Computed values

non-crystalline Ga-Zn oxide of metal composition Ga:Zn = 1:1, Ga atom (bonded to 4 O at 1.82 to 1.91 Å) (the higher in coupling of 2 such), defect-free, quenched sample 3 by DFT-r2SCAN (remark: such values missed their lab check; a learned potential made the glass) → C_Q(⁷¹Ga) 17.2 MHz, quadrupolar asymmetry parameter ηQ 0.73
non-crystalline Ga-Zn oxide of metal composition Ga:Zn = 5:1, Ga atom (bonded to 4 O at 1.78 to 1.89 Å), defect-free, quenched sample 7 by DFT-r2SCAN (remark: such values missed their lab check; a learned potential made the glass) → C_Q(⁷¹Ga) -14.3 MHz, quadrupolar asymmetry parameter ηQ 0.68
non-crystalline In-Ga oxide of metal composition In:Ga = 1:2, Ga atom (bonded to 4 O at 1.84 to 1.93 Å), defect-free, quenched sample 6 by DFT-r2SCAN (remark: such values missed their lab check; a learned potential made the glass) → C_Q(⁷¹Ga) 21.2 MHz, quadrupolar asymmetry parameter ηQ 0.44
amorphous indium gallium zinc oxide with an atomic ratio of In:Ga:Zn = 1:2:1, Ga atom (bonded to 4 O; 3.50 Å from the defect) at interstitial H (charge -1; as H on metal; nearest metals Ga at 1.6 Å, Ga at 2.7 Å, Zn at 2.7 Å, Zn at 3.0 Å and Zn at 3.3 Å) by LAK on r²SCAN geometries (remark: such values missed their lab check; a learned potential made the glass; usually not the lowest form at this charge) → C_Q(⁷¹Ga) -21.3 MHz
non-crystalline In-Ga oxide of metal composition In:Ga = 1:5, Ga atom (bonded to 4 O; 3.49 Å from the defect) at an O vacancy (charge 0; the missing O was bonded to 3 Ga; nearest metals Ga at 1.4 Å, Ga at 1.8 Å, Ga at 2.2 Å, Ga at 3.4 Å and Ga at 3.4 Å) by DFT-r2SCAN (remark: such values missed their lab check; a learned potential made the glass) → C_Q(⁷¹Ga) 19.7 MHz, quadrupolar asymmetry parameter ηQ 0.53
amorphous Ga-Zn oxide (Ga:Zn = 2:1), Ga atom (bonded to 4 O; 3.31 Å from the defect) at an O vacancy (charge 0; the missing O was bonded to 3 Ga; nearest metals Ga at 1.4 Å, Ga at 2.2 Å, Ga at 2.8 Å, Zn at 3.3 Å and Ga at 3.3 Å) by DFT-r2SCAN (remark: such values missed their lab check; a learned potential made the glass) → C_Q(⁷¹Ga) -13.7 MHz, quadrupolar asymmetry parameter ηQ 0.44
amorphous indium gallium zinc oxide with an atomic ratio of In:Ga:Zn = 1:4:1, Ga atom (bonded to 4 O; 3.99 Å from the defect) at an O vacancy (charge 0; the missing O was bonded to 1 In, 1 Ga and 1 Zn; nearest metals Ga at 1.5 Å, In at 1.6 Å, Zn at 2.2 Å, Ga at 3.3 Å and Ga at 3.6 Å) by HSE06 on r²SCAN geometries (remark: such values missed their lab check; a learned potential made the glass) → C_Q(⁷¹Ga) -15.2 MHz
amorphous indium gallium zinc oxide with an atomic ratio of In:Ga:Zn = 1:1:4, Ga atom (bonded to 4 O; 3.37 Å from the defect) at an O vacancy (charge +2; the missing O was bonded to 1 In, 1 Ga and 2 Zn; nearest metals Zn at 2.1 Å, Zn at 2.3 Å, Ga at 2.3 Å, In at 2.6 Å and Ga at 2.9 Å) by DFT-r2SCAN (remark: such values missed their lab check; a learned potential made the glass) → C_Q(⁷¹Ga) 14.0 MHz, quadrupolar asymmetry parameter ηQ 0.86
amorphous Ga2O3, Ga atom (bonded to 5 O; 2.46 Å from the defect) at interstitial H (charge +1; as a hydroxyl; nearest metals Ga at 2.5 Å, Ga at 2.5 Å, Ga at 2.7 Å, Ga at 2.9 Å and Ga at 3.1 Å) by HSE06 on r²SCAN geometries (remark: such values missed their lab check; a learned potential made the glass) → C_Q(⁷¹Ga) 7.5 MHz
amorphous indium gallium zinc oxide with an atomic ratio of In:Ga:Zn = 3:2:1, Ga atom (bonded to 5 O; 3.91 Å from the defect) at an O vacancy holding two H (charge +2; as one H on metal and a hydroxyl; the missing O was bonded to 2 In and 2 Ga; nearest metals Ga at 1.7 Å, In at 2.3 Å, In at 2.4 Å, Ga at 2.6 Å and In at 3.5 Å) by HSE06 on r²SCAN geometries (remark: such values missed their lab check; a learned potential made the glass) → C_Q(⁷¹Ga) -11.4 MHz
amorphous indium gallium zinc oxide with an atomic ratio of In:Ga:Zn = 4:2:3, Ga atom (bonded to 4 O; 3.69 Å from the defect) at an O vacancy (charge 0; the missing O was bonded to 2 In and 2 Zn; nearest metals Zn at 1.8 Å, In at 1.9 Å, Zn at 2.1 Å, In at 2.4 Å and Ga at 3.4 Å) by DFT-r2SCAN (remark: such values missed their lab check; a learned potential made the glass) → C_Q(⁷¹Ga) -9.2 MHz, quadrupolar asymmetry parameter ηQ 0.49
non-crystalline Ga-Zn oxide of metal composition Ga:Zn = 1:5, Ga atom (bonded to 4 O; 3.29 Å from the defect) at an O vacancy (charge +2; the missing O was bonded to 2 Ga and 1 Zn; nearest metals Zn at 2.3 Å, Ga at 2.9 Å, Ga at 2.9 Å, Zn at 3.0 Å and Zn at 3.2 Å) by LAK on r²SCAN geometries (remark: such values missed their lab check; a learned potential made the glass; includes a lasting rearrangement of the glass) → C_Q(⁷¹Ga) -21.3 MHz
low-density amorphous InGaZnO4 (5.53 g/cm³), Ga atom (bonded to 4 O; 3.72 Å from the defect) at an O vacancy with one H 2.7 Å away (charge -1; as H on metal; the missing O was bonded to 1 Ga and 2 Zn; the metals nearest to the vacant site are Ga at 1.4 Å, Zn at 1.8 Å, Ga at 2.9 Å, Zn at 3.4 Å and Ga at 3.7 Å) by HSE06 on r²SCAN geometries (remark: such values missed their lab check; a learned potential made the glass; metals trap two of the electrons, and in HSE06 such forms are almost never as stable as charge +1) → C_Q(⁷¹Ga) -14.4 MHz
non-crystalline Ga-Zn oxide of metal composition Ga:Zn = 1:2, Ga atom (bonded to 4 O; 3.68 Å from the defect) at an O vacancy (charge +2; the missing O was bonded to 3 Zn; nearest metals Zn at 2.1 Å, Zn at 2.7 Å, Zn at 2.7 Å, Ga at 3.2 Å and Zn at 3.3 Å) by LAK on r²SCAN geometries (remark: such values missed their lab check; a learned potential made the glass; includes a lasting rearrangement of the glass) → C_Q(⁷¹Ga) 12.6 MHz
amorphous indium gallium zinc oxide with an atomic ratio of In:Ga:Zn = 1:3:6, Ga atom (bonded to 4 O; 3.75 Å from the defect) at an O vacancy (charge 0; the missing O was bonded to 1 Ga and 3 Zn; nearest metals Ga at 1.4 Å, Zn at 1.7 Å, Zn at 1.8 Å, Zn at 2.5 Å and Zn at 3.5 Å) by HSE06 on r²SCAN geometries (remark: such values missed their lab check; a learned potential made the glass; the sign means little, as η is near 1) → C_Q(⁷¹Ga) 16.2 MHz
amorphous In-Ga oxide (In:Ga = 3:1), Ga atom (neighbours O at 1.82, 1.86 and 1.87 Å; H at 1.55 Å; nearest metal Ga at 3.03 Å; 1.55 Å from the defect) at an O vacancy holding two H (charge 0; as two H on metals; the missing O was bonded to 2 In and 2 Ga; nearest metals Ga at 1.8 Å, In at 2.3 Å, Ga at 2.5 Å, In at 2.6 Å and Ga at 3.5 Å) by DFT-r2SCAN (remark: such values missed their lab check; a learned potential made the glass; the sign means little, as η is near 1) → C_Q(⁷¹Ga) 20.0 MHz, quadrupolar asymmetry parameter ηQ 0.93